AlH(CH3)2 adsorbed on Al-terminated NiAl(100) by rev-vdW-DF2 (remark: some starts fell apart, so it may be short-lived) => shortest Al-Al bond length at the adsorbate/surface interface 2.74 Å, shortest C–Al bond length between adsorbate and surface 2.13 Å, shortest H–Al bond length between adsorbate and surface 1.69 Å, largest Al-C bond length inside the adsorbate 2.25 Å, d_Al–H of the adsorbed species 1.82 Å
Al(CH3CH(CH2)CH3)(MeCp) adsorbed on Al-terminated D023-ZrAl3(110) by rev-vdW-DF2 (remark: some starts fell apart, so it may be short-lived) => shortest Al-Al bond length at the adsorbate/surface interface 2.86 Å, shortest Al–Zr bond length between adsorbate and surface 2.87 Å, shortest C–Al bond length between adsorbate and surface 2.31 Å, largest Al-C bond length inside the adsorbate 2.53 Å, largest C-C bond length inside the adsorbate 1.54 Å
Al(dmap) adsorbed on Al-terminated Ni2Al3(10-11), dmap: 1-dimethylamino-2-propoxide by rev-vdW-DF2 => shortest Al-Al bond length at the adsorbate/surface interface 2.55 Å, shortest O–Al bond length between adsorbate and surface 1.91 Å, largest C-C bond length inside the adsorbate 1.53 Å, d_Al–O of the adsorbed species 1.90 Å, d_C–O of the adsorbed species 1.44 Å, d_Al–N of the adsorbed species 2.11 Å